Computed values

HSE predicts that Al on the Hf site (AlHf) in HZO (HfZrO4) in Pc (polar orthorhombic phase, Hf and Zr in alternate (001) planes, charge 0, spin 1/2, about C1 symmetry, nucleus: O with 1 Al at 1.97 Å, 1 Zr at 2.40 Å and 1 Hf at 2.44 Å, with the most spin) (remark: a lower, rearranged state exists) has a ¹⁷O A-tensor eigenvalue of smallest magnitude of 73.4 MHz, a ¹⁷O principal hyperfine coupling constant (middle by magnitude) of 73.6 MHz, an oxygen-17 hyperfine interaction tensor eigenvalue farthest from zero of -297 MHz and a core contribution to the ¹⁷O Fermi contact term of 106 MHz.

HSE gives interstitial Au (Au_{i}) in baddeleyite-type hafnium dioxide (charge +2, spin 1/2, about Ci symmetry, nucleus: O with 1 Au at 2.10 Å and 3 Hf at 2.18 to 2.21 Å, 2.1 Å from the atom with the most spin, mean of 2 alike) (remark: this charge is never the stable one) a ¹⁷O A-tensor eigenvalue of smallest magnitude of -26.1 MHz, a ¹⁷O principal hyperfine coupling constant (middle by magnitude) of -26.3 MHz, an oxygen-17 hyperfine interaction tensor eigenvalue farthest from zero of -99.1 MHz and a core contribution to the ¹⁷O Fermi contact term of 20.3 MHz.

HSE predicts that Ti on Zr's site in monoclinic ZrO2 in P21/c (charge -2, spin 1, about C1 symmetry, nucleus: O with 3 Zr at 2.10 to 2.22 Å and 1 Ti at 2.25 Å, 2.25 Å from the atom with the most spin) has a ¹⁷O A-tensor eigenvalue of smallest magnitude of -1.11 MHz, a ¹⁷O principal hyperfine coupling constant (middle by magnitude) of 2.12 MHz, an oxygen-17 hyperfine interaction tensor eigenvalue farthest from zero of 3.49 MHz and a core contribution to the ¹⁷O Fermi contact term of 0.34 MHz.

HSE gives C on the O site (CO) in wurtzite zinc(II) oxide in P63mc (charge +1, spin 3/2, about C3v symmetry, nucleus: O with 4 Zn at 1.93 to 2.00 Å, 3.22 Å from the atom with the most spin, mean of 9 alike) (remark: this charge is never the stable one) a ¹⁷O A-tensor eigenvalue of smallest magnitude of -0.84 MHz, a ¹⁷O principal hyperfine coupling constant (middle by magnitude) of -0.92 MHz, an oxygen-17 hyperfine interaction tensor eigenvalue farthest from zero of -8.76 MHz and a core contribution to the ¹⁷O Fermi contact term of 2.03 MHz.

HSE predicts that N on the O site (NO) in alpha-quartz silicon dioxide in P3221 (charge 0, spin 1/2, about C1 symmetry, nucleus: O with 2 Si at 1.61 Å, 2.79 Å from the atom with the most spin) has a ¹⁷O A-tensor eigenvalue of smallest magnitude of -0.23 MHz, a ¹⁷O principal hyperfine coupling constant (middle by magnitude) of 1.37 MHz, an oxygen-17 hyperfine interaction tensor eigenvalue farthest from zero of 1.95 MHz and a core contribution to the ¹⁷O Fermi contact term of 0.29 MHz.

HSE gives an oxygen divacancy (VO–VO) in hafnium orthosilicate (HfSiO4) in I41/amd (charge -1, spin 1/2, about C1 symmetry, nucleus: O with 1 Si at 1.70 Å and 2 Hf at 2.08 to 2.22 Å, 4.08 Å from the atom with the most spin) (remark: this charge is never the stable one) a ¹⁷O A-tensor eigenvalue of smallest magnitude of -13.3 MHz, a ¹⁷O principal hyperfine coupling constant (middle by magnitude) of -13.7 MHz, an oxygen-17 hyperfine interaction tensor eigenvalue farthest from zero of -19.3 MHz and a core contribution to the ¹⁷O Fermi contact term of 1.09 MHz.

HSE predicts that an O–C defect pair (O_{i}–C_{Al}) in α-aluminium oxide (charge 0, spin 1/2, about C1 symmetry, nucleus: O with 3 Al at 1.82 to 1.88 Å and 1 O at 1.84 Å, with the most spin) (remark: this charge is never the stable one) has a ¹⁷O A-tensor eigenvalue of smallest magnitude of 0.18 MHz, a ¹⁷O principal hyperfine coupling constant (middle by magnitude) of 0.53 MHz, an oxygen-17 hyperfine interaction tensor eigenvalue farthest from zero of -306 MHz and a core contribution to the ¹⁷O Fermi contact term of 85.8 MHz.

HSE gives Fe on the In site (FeIn) in bixbyite indium sesquioxide (charge 0, spin 5/2, on the In site with 6 O at a mean 2.19 Å, about C2 symmetry, nucleus: O with 1 Fe at 2.02 Å and 3 In at 2.21 to 2.24 Å, 2.02 Å from the atom with the most spin, mean of 2 alike) a ¹⁷O A-tensor eigenvalue of smallest magnitude of -8.23 MHz, a ¹⁷O principal hyperfine coupling constant (middle by magnitude) of -9.81 MHz, an oxygen-17 hyperfine interaction tensor eigenvalue farthest from zero of -16.6 MHz and a core contribution to the ¹⁷O Fermi contact term of 3.11 MHz.

HSE predicts that Cu on the Ti site (CuTi) in rutile titania in P42/mnm (charge 0, spin 3/2, about C1 symmetry, nucleus: O with 2 Ti at 1.87 to 1.98 Å and 1 Cu at 1.97 Å, 1.97 Å from the atom with the most spin, mean of 2 alike) (remark: a lower, rearranged state exists) has a ¹⁷O A-tensor eigenvalue of smallest magnitude of -16.0 MHz, a ¹⁷O principal hyperfine coupling constant (middle by magnitude) of -17.6 MHz, an oxygen-17 hyperfine interaction tensor eigenvalue farthest from zero of -36.5 MHz and a core contribution to the ¹⁷O Fermi contact term of 5.80 MHz.

HSE gives an oxygen–gallium divacancy (VO–VGa) in IGZO (InGaZnO4) in P2/m (Ga and Zn ordered in rows, charge 0, spin 1/2, on the O site with 2 Ga and 2 Zn at a mean 1.99 Å, about C1 symmetry, nucleus: O with 1 Ga at 1.88 Å and 1 Zn at 1.99 Å, with the most spin) a ¹⁷O A-tensor eigenvalue of smallest magnitude of 76.5 MHz, a ¹⁷O principal hyperfine coupling constant (middle by magnitude) of 77.7 MHz, an oxygen-17 hyperfine interaction tensor eigenvalue farthest from zero of -294 MHz and a core contribution to the ¹⁷O Fermi contact term of 106 MHz.

HSE gives P on the O site (PO) in magnesia (MgO) in Fm-3m (charge 0, spin 1/2, about D3d symmetry, nucleus: O with 6 Mg at 2.09 to 2.18 Å, 3.01 Å from the atom with the most spin, mean of 6 alike) a ¹⁷O A-tensor eigenvalue of smallest magnitude of -10.7 MHz, a ¹⁷O principal hyperfine coupling constant (middle by magnitude) of -10.8 MHz, an oxygen-17 hyperfine interaction tensor eigenvalue farthest from zero of -30.9 MHz and a core contribution to the ¹⁷O Fermi contact term of 5.35 MHz.

HSE gives Fe on the Si site (FeSi) in sinoite (disilicon dinitride oxide) (charge 0, spin 2, about C1 symmetry, nucleus: O with 1 Si at 1.62 Å and 1 Fe at 1.77 Å, 1.77 Å from the atom with the most spin) a ¹⁷O A-tensor eigenvalue of smallest magnitude of -5.41 MHz, a ¹⁷O principal hyperfine coupling constant (middle by magnitude) of -12.9 MHz, an oxygen-17 hyperfine interaction tensor eigenvalue farthest from zero of -18.4 MHz and a core contribution to the ¹⁷O Fermi contact term of 4.46 MHz.

HSE predicts that a vacancy of Ge in rutile GeO2 in P42/mnm (charge -3, spin 1/2, about C1 symmetry, nucleus: O with 2 Ge at 1.77 Å, 2.78 Å from the atom with the most spin) has a ¹⁷O A-tensor eigenvalue of smallest magnitude of -3.23 MHz, a ¹⁷O principal hyperfine coupling constant (middle by magnitude) of -3.33 MHz, an oxygen-17 hyperfine interaction tensor eigenvalue farthest from zero of -12.0 MHz and a core contribution to the ¹⁷O Fermi contact term of 2.11 MHz.